Computed values

We ran r²SCAN on a Ga atom (bonded to 4 O at 1.80 to 1.89 Å) in amorphous InGaZnO4 (cooled at 270 K/ps) (defect-free, quenched sample 6) (remark: such values missed their lab check; a learned potential made the glass) and found that its quadrupole coupling C_Q of ⁷¹Ga is 21.0 MHz and its field-gradient asymmetry η is 0.63.